Computed values

| Formula | Symmetry | Case | Theory | Remark | ¹⁷O A$_{iso}$ [MHz] | A$_{dip}$(¹⁷O) (A∥ = A$_{iso}$ + 2A_dip) [MHz] |
|---|---|---|---|---|---|---|
| α-Al2O3 | R-3c | C on Al's site next to a vacancy of Al, charge 0, spin 1, about C1 symmetry, nucleus: O with 4 Al at 1.86 to 2.04 Å, 9.98 Å from the atom with the most spin | r2SCAN on HSE06 geometries | the ground state is unsure; in a test radical the isotropic part was over 25% off the all-electron value | -14.8 | -11.2 |